First-principles data

- cadmium selenide (CdSe) in P6₃mc, no. 186, wurtzite structure, in shear on (0001) along [1-100], other stresses relaxed: GGA-PBEsol (remark: not checked against measurements) γ_eng at τ_peak 24.5 %
- molybdenum silicide (Mo₅Si₃) in I4/mcm, no. 140, W5Si3-type structure, in shear on (110) along [001], other stresses relaxed: RPBE (remark: not checked against measurements) γ_eng at τ_peak 26.2 %
- indium nitride (InN) in P6₃mc, no. 186, wurtzite structure, in shear on (10-10) along [-12-10], other stresses relaxed: RPBE (remark: not checked against measurements) γ_eng at τ_peak 24.5 %
- SiC in P6₃mc, no. 186, 6H polytype, in shear on (0001) along [1-100], other stresses relaxed: GGA-PBEsol (remark: not checked against measurements) γ_eng at τ_peak 24.5 %
- BP in F4̄3m, no. 216, in shear on (111) along [1-10], other stresses relaxed: RPBE (remark: not checked against measurements) γ_eng at τ_peak 31.5 %
- Si₂N₂O in Cmc2₁, no. 36, sinoite structure, axes c < b < a, in shear on (001) along [110], other stresses relaxed: GGA-PBEsol (remark: not checked against measurements; the crystal gives way abruptly) γ_eng at τ_peak 28 %
- molybdenum silicide (MoSi₂) in P6₂22, no. 180, C40 structure, in shear on (0001) along [-12-10], other stresses relaxed: r²SCAN (remark: not checked against measurements; treated as a metal, though r2SCAN gives it a small gap) γ_eng at τ_peak 21 %
- intermetallic CoAl in Pm3̄m, no. 221, in shear on (110) along [1-11], other stresses relaxed: r²SCAN (remark: not checked against measurements; run without spin, though a magnetic state lies lower at the highest stress) γ_eng at τ_peak 24.5 %